Simulation summary

According to r2SCAN, GaAl3N3As in Cm, monoclinic has a V/N of 13.3 Å^3/atom.

According to r2SCAN+D3(BJ), MgGa2Se4 in R-3m has a me* of 0.14 m₀.

At the r2SCAN+D3(BJ) level, OsOBr2 in Immm, orthorhombic shows a mass density of 7.255 g cm⁻³, an average nearest-neighbor distance ⟨dNN⟩ of 2.192 Å, an a of 3.698 Å, a unit-cell parameter b of 3.768 Å, a c-axis lattice parameter of 12.02 Å and a mean distance d_avg of the 2 nearest atoms from the Br site of 2.535 Å.

According to EAM (force field), W5TaAl2 in P-4m2, tetragonal has an elastic constant C44 of 87.79 GPa, a VRH Poisson's ratio of 0.317, a vL (polycrystal) of 5.388 km s⁻¹, a polycrystalline transverse sound velocity of 2.788 km s⁻¹ and a θD^el of 361.1 K.